Calculated properties

## gaseous [NbF5]2, name: niobium pentafluoride dimer
ωB97M-V//ωB97X-D3(BJ) results
F 2p share of the orbital emptied by vertical ionization: 99 %
root-mean-square radius of the orbital emptied by vertical ionization: 2.1 Å

## bare W(110), reaction Ti(NMe2)4 → C8H23N4Ti* + H* (by C-H scission; Ti(NMe2)4 = tetrakis(dimethylamido)titanium), 1.13 nm² cell
optB88-vdW//r2SCAN+rVV10 results
remark: not checked against measurements
reaction energy (from the separated reactants to the adsorbed products): -3.96 eV

## Ga-doped wurtzite Al0.67Sc0.33N with Ga on 8.33% of cation sites, (0001) epitaxial film, biaxial strain of +3%, alloy modelled by one Al28Sc16Ga4N48 SQS, spatially uniform P reversal passing through hexagonal BN-like layers
DFT (r2SCAN) results
spontaneous polarization (half the charge switched along c): 90.1 μC/cm²

## Ge, bismuth-vacancy complex, total magnetic moment 2 μB for q = -1 and 1 μB for q = -2
HISS results
remark: the spin is unsure; such values missed their lab check
emission width at 0 K (electron capture at charge -1): 0.08 eV
emission width at 0 K (hole capture at charge -2): 0.08 eV